Calculated properties

| Crystal | System | Method | Remark | Result |
|---|---|---|---|---|
| Al_In with added H near the a-HfO2/a-In3GaZn2O8 interface | depth in a-In3GaZn2O8 = 1.5 Å, relative to interface 1 | hybrid DFT (HSE06) | one site in one model; a metastable level; this method missed its lab check | thermodynamic transition level ε(0/-1) relative to the valence band maximum of amorphous In3GaZn2O8 1.21 eV |
| oxygen vacancy with 2 incorporated hydrogen atoms near the interface of amorphous Al2O3 on amorphous In3GaZn2O8 | depth in a-Al2O3 = 0.4 Å, relative to interface 1 | hybrid DFT (HSE06) | one site in one model; one charge is only metastable; the passivant doesn't stay bonded at the defect; this method missed its lab check | thermodynamic transition level ε(+4/+3) relative to the valence band maximum of amorphous In3GaZn2O8 4.91 eV; thermodynamic transition level ε(+4/+2) relative to the valence band maximum of amorphous In3GaZn2O8 2.76 eV |